Formula  System  Method  Remark  Arrhenius activation energy of desorption of the gaseous product (250 °C) [eV]  Log10 of the rate constant of desorption of the gaseous product in s⁻¹ (250 °C)
amorphous Si₃N₄ surface with 4.3 F atoms and 4.3 NH groups per nm²  reaction Ru(tmm)(CO)3 → Ru(tmm)(CO)2* + CO (Ru(tmm)(CO)3 = tricarbonyl(trimethylenemethane)ruthenium), 1.16 nm² cell, gas at 10 Pa  transition-state theory on HSE06-D3(BJ)//r2SCAN+rVV10  not checked against measurements; its edge-sharing tetrahedra may be unusually reactive; one patch of a glass that a learned potential made; the slab has a lower form; with estimated vibrations  0.17  11.6
amorphous SiO2 with 4.1 OH per nm²  reaction C5H9O2* + H2O → tBuCOOH + OH* at a full inhibitor layer of pivalic acid (bound by tBuCOOH + OH* → C5H9O2* + H2O; 2.8 per nm²), 1.45 nm² cell, gas at 10 Pa  transition-state theory on HSE06-D3(BJ)//r2SCAN+rVV10  r2SCAN+rVV10 missed its lab check on layers' densities and losses; one patch of a glass that a learned potential made; the slab has a lower form  0.57  11.2
amorphous HfO₂ with 6.7 OH/nm²  reaction OH* + EtOH → OEt* + H2O (EtOH = ethanol), 1.19 nm² cell, gas at 10 Pa  transition-state theory on rev-vdW-DF2//r2SCAN+rVV10  not checked against measurements; one patch of a glass that a learned potential made  0.71  9.5
amorphous Al₂O₃ with 7.2 OH/nm²  reaction O-H* + SiMe2(nBu)(NMe2) → O-SiMe2(nBu)* + HNMe2 (SiMe2(nBu)(NMe2) = butyl(dimethylamino)dimethylsilane), 2.22 nm² cell, gas at 10 Pa  transition-state theory on rev-vdW-DF2//r2SCAN+rVV10  not checked against measurements; one patch of a glass that a learned potential made; the slab has a lower form  0.26  13.0